First-principles data

Compound; Symmetry; System; Functional; Remark; Total spin magnetic moment of the cell [μB]; Maximum atom-resolved spin moment [μB]
trigonal TiSn2S2Se4; P-3m1; Sc-on-Ti substitution (ScTi), 1/4 substitution; vdW-DF-cx; doubtful; 0.002; 0.000